DFT results

With r2SCAN shifted to the HSE06 gap, we obtain for monoclinic GeNb2O6 [Cc] a computed onset–gap separation (E_onset − E_gap) of 0.06 eV, an optical absorption edge at 10 μm⁻¹ (direct transitions only) of 3.03 eV, an α_dir(589 nm) of 0.00 per μm and an ideal PCE at 0.5 μm absorber thickness (direct transitions only) of 7.6 %.

Calculations on tetragonal NbWMo2 [P4/mmm] with r2SCAN yield a V_zz at the Nb nucleus of -0.33 ×10²¹ V/m², a Nb quadrupolar asymmetry parameter η_Q of 0.00, a magnitude of e²qQ/h at the Nb site of 2.58 MHz, a highest nuclear quadrupole resonance frequency of niobium of 0.431 MHz, a V_zz at the W nucleus of 2.68 ×10²¹ V/m² and a W quadrupolar asymmetry parameter η_Q of 0.00.